Simulation summary

At the r2SCAN+rVV10 level, C18H14ClNO4 (P-1) shows a mean C Bader volume of 9.3 Å³, a mean H Bader volume of 6.0 Å³, a mean O Bader volume of 16.4 Å³, a mean N Bader volume of 11.7 Å³ and a mean Cl Bader volume of 30.5 Å³.